First-principles data

Compound, Space group, System, Theory, "Electron conductivity effective mass m*c (n = 10²⁰ cm⁻³, T = 600 K) [m₀]", n-type Nv*K* at 600 K and a carrier density of 10²⁰ cm⁻³, Doping-optimised n-type power factor along the most favourable axis at 600 K for a 10 fs scattering time [μW/(cm K²)], p-type conductivity mass at 600 K and a doping level of 10²⁰ cm⁻³ [m₀], Complexity factor Nv*K* at a hole doping level of 10²⁰ cm⁻³ and T = 600 K, Doping-optimized p-type power factor along the most favorable axis at 600 K for a 10 fs scattering time [μW/(cm K²)]
CdUO4, R-3m, "temperature: 600, doping: 20", r²SCAN, 8.70, 1.0, 32.5, 1.99, 3.9, 54.6